Calculated properties

| Formula | Symmetry | System | Functional | Remark | Result |
|---|---|---|---|---|---|
| amorphous 2:3:1 indium-gallium-zinc oxide | - | Ga atom (bonded to 4 O; 2.77 Å from the defect) at interstitial H (charge -1; as H on metal; nearest metals Ga at 1.7 Å, In at 1.9 Å, Ga at 2.8 Å, Ga at 3.0 Å and Ga at 3.0 Å) | HSE06 on r2SCAN geometries | such values missed their lab check; a learned potential made the glass; usually not the lowest form at this charge | ⁷¹Ga QCC (C_Q) -12.1 MHz |
| (0001) surface of β-Si3N4 terminated by NH2 (6.0 nm⁻²) and NH (6.0 nm⁻²) | - | etch step (*N)2(*NH)Si(SH) + HCl(g) → (*N)2(*NH)SiCl + H2S(g) (HCl replacing SH), simulation cell of 1.50 nm² | HSE06-D3(BJ)//r2SCAN+rVV10 with a CCSD(T) cluster correction | not checked against measurements; a proton is already shared or passed in the adsorbed state | energy change on adsorption of the intact reactant (negative if bound) -0.81 eV |
| reaction Al(CH3)3* → Al(CH3)2* + CH3* on Rh(111) precovered with 1.9 acac per nm² | - | 1.57 nm² cell, acac: acetylacetonate | harmonic transition-state theory on optB88-vdW//rev-vdW-DF2 | the same calculation in rev-vdW-DF2 missed its lab check on clean surfaces' barriers; may be too fast, as any rise to the separated fragments isn't counted | base-10 logarithm of the reaction probability per incident gas molecule at 300 °C, if not blocked by the layer 0.0 |
| gaseous Nb(CH3)3ClI | - | - | ωB97X-D3(BJ) | - | permanent dipole moment 0.15 D |
| Sn substituting for one Si atom in the outermost layer of the Si/Ti-terminated C54-TiSi2(131) surface | - | a < b < c setting | rev-vdW-DF2 | this method missed its lab check on pure metals | impurity formation energy E_form for Sn in place of Si, relative to the elemental solids α-Sn and Si -0.12 eV; seg. energy (ref. like site at depth 4.6 Å, negative favors this site) -1.41 eV |
| adatom–rest-atom Si(111)(2×2) dosed from the pristine state to 7.8 adsorbed HBr per nm² | - | removal of one surface atom as SiBr4(g), surface area of 1.53 nm² per cell | r2SCAN+rVV10 | not checked against measurements; a rebuilt layer, which a real surface needn't reach; an upper bound | removal energy at the easiest site found, with any ligands taken from the surface 1.45 eV |
| Si on Ga's site with added H near the interface of Al2O3 on GaN(0001) | - | 3.5 Å into the GaN from its (0001) gallium-face interface with Al2O3 (interface 1) | HISS | one site in one model; a metastable level in HSE06; the passivant doesn't stay bonded at the defect; the same calculation in HSE06 missed its lab check | thermodynamic charge-state transition energy (+1/0) from the valence band top of GaN 1.82 eV |
| amorphous 3:2:1 indium-gallium-zinc oxide | - | O atom (neighbours Ga at 1.90 Å (which has 5 O), In at 2.10 Å (6 O), In at 2.15 Å (6 O)), quenched, defect-free, sample ID 3, 1 eV broadening applied, energy calibrant: measured ZnO peak | r2SCAN with half a core hole | such values missed their lab check; a learned potential made the glass | leading-edge position of the O K-edge XAS at σ_abs = 0.25 Mb 531.36 eV; absorption-weighted mean photon energy ⟨E⟩ at the O K edge from 528 to 548 eV 538.67 eV; X-ray absorption peak energy Ep (O K edge, 1st of 2 peaks) 533.7 eV; O K-edge NEXAFS peak energy (2nd peak out of 2) 540.0 eV |
| SiHI2OH + H2O → SiI2(OH)2 + H2 (gas-phase protonolysis) | - | - | ωB97X-D3(BJ) | - | length of the reacting Si–H bond in the first reactant 1.47 angstrom; MBO(Si–H) for the reacting bond in the first reactant 0.94; Si Hirshfeld charge (first reactant) 0.32 e; bond distance d(H–O) (reactant 2, reacting bond) 0.96 angstrom; MBO of the reacting H–O bond in reactant 2 1.00 |
| SiC | P63mc | wurtzite structure, in shear on (0001) along [1-100], other stresses relaxed | r2SCAN meta-GGA | not checked against measurements | engineering shear strain at peak shear stress 31.5 % |
| TiSi | Pnma | dissolved Al, rich limits set by the pure elements or spontaneous vacancies, ignoring other compounds | r2SCAN meta-GGA | this method missed its lab check | Ti-rich equilibrium activation enthalpy of diffusion via V_Si, with its most stable site as the zero of energy 4.30 eV; equilibrium activation energy Q for diffusion via Si vacancies in the Si-rich limit, measured from its lowest-energy site 5.91 eV |
| OCH3-terminated α-cristobalite SiO2(101) (4.9 OCH3/nm²) | - | Al atom (in C2H6Al; bonded to 2 C, and to 2 O of the surface) of reacted AlMe3 (split into C2H6Al (on O) and C2H6 (with CH3 from the slab, with no bond to the surface)), coverage 0.61 × 10¹⁴ cm⁻² | r2SCAN on r2SCAN+rVV10 geometries | other products may be lower | ground-state Bader charge of Al 2.37 e; QTAIM charge of Al in the presence of the core hole, including the hole's charge 2.58 e; change in adsorbate Bader electron population from the ground state to the core-hole state (overestimates electron transfer) 0.29 |
| ordered Hf0.5Zr0.5O2 | Pc | gallium replacing hafnium paired with tantalum replacing hafnium (Ga_Hf–Ta_Hf), polar orthorhombic phase, Hf and Zr in alternate (001) planes, charge +1, spin 1/2, about C1 symmetry, nucleus: O with 2 Hf at 2.03 to 2.23 Å and 1 Zr at 2.15 Å, 2.61 Å from the atom with the most spin | r2SCAN on HSE06 geometries | a lower, rearranged state exists; in a test radical the isotropic part was over 25% off the all-electron value | ¹⁷O A_iso -19.5 MHz; ¹⁷O anisotropic HFCC A_aniso (A∥ = A_iso + 2A_aniso) -16.8 MHz |
| Ga3AlP4 | P-43m | Au on Ga's site, an ordered alloy | r2SCAN meta-GGA | this charge state isn't settled | nearest-neighbor Au-P distance (charge state +1) 2.43 angstrom; displacement of Au from the lattice site in charge state +1 0.01 angstrom; nearest-neighbor Au-P distance (charge state 0) 2.39 angstrom; displacement of Au from the lattice site in charge state 0 0.15 angstrom |
| clean CoSi2(111) surface with Si–Co–Si trilayer termination | - | Cl atom (bonded to Si of the surface) of reacted TaCl5 (split into Cl3Ta (on Co and Si), Cl (on Si) and Cl (on Co and Si)), coverage 0.91 × 10¹⁴ cm⁻² | RPBE ΔSCF on r2SCAN+rVV10 geometries | not checked against measurements; other products may be lower | ΔEB(Cl 2p3/2) + Φ(adsorbate-free surface), relative to the average over 5 Cl bonded to Ta in gaseous TaCl5 -2.41 eV |
| cubic rocksalt (B1) AlN with zinc and germanium substituting 4.17% and 4.17% of the cations, respectively | - | zero pressure, one Al44Zn2Ge2N48 SQS | HSE06 on r2SCAN+rVV10 geometries | this method missed its lab check | computed VBM–CBM gap (counting any defect levels) 4.30 eV |